First-principles data

| compound | case | theory | remark | net per-cycle Ir growth at 200 °C [atoms/nm²] |
|---|---|---|---|---|
| thermal ALD of iridium on (111)-oriented iridium by sequential exposure to Ir(C₂H₄)₂(acetylacetonate) and CH₃CH(CH₃)OH | doses: 10 Pa for 2 s then 100 Pa for 10 s, with 5 s purges, acac: acetylacetonate | a mean-field microkinetic model on optB88-vdW//rev-vdW-DF2 (worse than guessing on published processes) | this model missed its lab check; the model has no sink for the precursor's carbon, so any that stays limits growth; no growth of Ir, with solid C favoured; that may be false, as this functional puts deposition too far uphill | 0.00 |